Crystal, Case, Method, Remark, Intrinsic-atomic-orbital (IAO) charge of C (ground state) [e]
SiO₂/4H-SiC stack with (0001) and (000-1) interfaces (model 4), C atom (bonded to 1 C at 1.60 Å and 3 Si at 1.88 to 1.92 Å; 1.2 Å from the defect's centre; 1.3 Å into the 4H-SiC from the interface at the Si face (0001) of 4H-SiC) at a regular C-C bond with added H (charge -1; 0.5 Å into the 4H-SiC from the interface at the Si face (0001) of 4H-SiC) in a stack, HSE06, "one small model of the interface; the named bond stays whole, and another breaks", -0.81